DFT results

Task: estimate the HSE result for a fluorine substitutional on oxygen (site 1 of 3) in monoclinic MnO3Zn2 in No. 9 (on 1 of 18 sublattice sites) (remark: doubtful: it includes the strain energy of another functional's geometry).
Answer: ΔE_sub 0.3 eV